Calculated properties

We ran r2SCAN+rVV10 on a reorganized form of the bare monoclinic ZrO2 (001) facet after HCl adsorption to a coverage of 8.4 nm⁻² (1.07 nm² cell) (remark: a rebuilt layer, which a real surface needn't reach; from a provisional projection) and found that its mean ICOHP of the intact back bonds to O before the modification (lifted surface Zr bonded to 4 Cl of the added atoms) is -6.47 eV and its mean ICOHP of the intact back bonds to O after the modification (lifted surface Zr bonded to 4 Cl of the added atoms) is -3.63 eV.
When an O atom (bonded to 3 In at 2.09 to 2.14 Å) in a-InGaZnO (In:Ga:Zn = 2:1:3) (defect-free, quenched sample 6) is calculated with LAK on r2SCAN geometries (remark: such values missed their lab check; a learned potential made the glass), the quadrupole coupling C_Q of ¹⁷O is 4.79 MHz.